Calculations on Cr at an interstitial site in ordered AlSb0.5As0.5 in P-4m2 (alloy with an ordered atomic arrangement) with r2SCAN+rVV10 yield a chromium Bader net charge at a total defect charge of +2 of 0.80 e and a chromium Bader net charge at a total defect charge of +1 of 0.67 e.